When InHAt2 in P63/mmc is calculated with rVV10, the formation enthalpy is -0.02 eV/atom. We ran HSE06 on Cu2CdSiSSe3 in Cm (-1.6% [100] uniaxial strain) and found that its longest center-to-vertex distance in the Cd coordination polyhedron is 2.651 Å and its average strain perpendicular to the loading direction is 0.513 %. We ran LDA on CsRbK2O4 in C2 and found that its ⟨ε∞⟩ is 2.922 and its n∞ (orientational average) is 1.709. We ran rVV10 on AsBi2P3 in Cm and found that its formation enthalpy is 0.13 eV/atom. When Pd5Sn in C2/m (ε_biax = +3% in the (010) plane) is calculated with r2SCAN (remark: without LO-TO splitting), the highest phonon wavenumber at q = 0 (without LO–TO splitting) is 197 cm-1. When GeSi5 in P3m1 (ε_biax = -2.25% in the (0001) plane) is calculated with GFN1-xTB (tight binding), the strain energy is 13.12 meV per atom and the ⟨σ∥⟩ (tension positive) is -4.308 GPa. We ran PBEsol on RbBrF6 in R-3m and found that its wavenumber of the lowest-lying optical phonon at the Brillouin zone centre (negative if imaginary) is -33.62 cm-1. When Hf2SbAsBi2 in P4mm is calculated with r2SCAN, the calculated band gap Eg is 0.00 eV. We ran r2SCAN on GaAl5N6 in P31m and found that its effective mass of electrons is 0.30 m₀. We ran HISS on Ni5BiTe2 in I4/mmm and found that its calculated band gap Eg is 0.00 eV. We ran rVV10 on Ti3PtS4Se2Te2 in P1 and found that its V/N is 22.6 Å3/atom. We ran SevenNet-l3i5+D3(BJ) (machine-learned potential) on Te4SbAs3I4 in Cm and found that its formation enthalpy is -0.29 eV/atom.